Simulation summary

With r²SCAN+D3(BJ), we obtain for Ga2In6TeSe5S2 (Cm, monoclinic) (remark: doubtful: it includes the strain energy of another functional's geometry) an In3GaSe3S–In3GaTe3S mixing energy (R3m endmembers as reference) of 9.714 meV per atom.

With HSE06+D3(BJ), we obtain for In6Ga2Te5SeS2 (Cm) (remark: doubtful: it includes the strain energy of another functional's geometry) an In3GaSe3S–In3GaTe3S mixing energy (R3m endmembers as reference) of 14.87 meV per atom.

Calculations on In6Ga2Te3Se3S2 (Cm) with r²SCAN+D3(BJ) (remark: doubtful: it includes the strain energy of another functional's geometry) yield an In3GaSe3S–In3GaTe3S mixing energy (R3m endmembers as reference) of 5.035 meV per atom.